DFT results

amorphous In-Zn oxide (In:Zn = 2:1), H atom (neighbours In at 1.82 Å (which has 5 O), In at 1.87 Å (5 O); nearest O at 2.56 and 2.72 Å) at interstitial H (charge -1; as H on metal; nearest metals In at 1.8 Å, In at 1.9 Å, Zn at 2.6 Å, In at 3.2 Å and Zn at 3.5 Å); HSE06 on r2SCAN geometries (remark: such values missed their lab check, which had only other elements; a learned potential made the glass; usually not the lowest form at this charge); ²H QCC (C_Q): 0.080 MHz; EFG tensor asymmetry: 0.11
AuAl2 (space group Fm-3m), vacancy-mediated migration of Cd, substitutional on the Al site, paired with an Al vacancy, chemical potentials limited by the elemental phases or spontaneous vacancy formation, competing compounds neglected; RPBE on r2SCAN geometries (remark: the same calculation in r2SCAN missed its lab check; diffusion in real samples may be far faster); Au-rich activation energy for diffusion via equilibrium vacancies: 1.67 eV; Al-rich activation energy for diffusion via equilibrium vacancies: 2.30 eV
electron-impact ionization of the gaseous pyridine adduct of NbCl5 with loss of neutral pyridine, giving NbCl5⁺ and 2 electrons, py: pyridine; PBE0-D3(BJ)//ωB97X-D3(BJ) (remark: not checked against measurements); thermodynamic threshold energy at 0 K: 11.15 eV
Au(100) + 5.9 I/nm² (adsorbed on the bare surface), reaction 1/2 I2(g) → I(surface), cell area 1.34 nm²; rev-vdW-DF2//r2SCAN+rVV10 (remark: r2SCAN+rVV10 missed its lab check); avg. reaction energy, zero to current coverage: -1.21 eV; average reaction energy from 3.0 per nm² to this coverage: -1.13 eV